Computed values

r2SCAN with semicore states gives a Ga atom (bonded to 4 O at 1.81 to 1.90 Å) (the lower in coupling of 2 such) in amorphous InGaZnO4 (defect-free, quenched sample 5) (remark: such values missed their lab check; a learned potential made the glass) a nuclear quadrupole coupling constant C_Q of ⁷¹Ga of -14.7 MHz.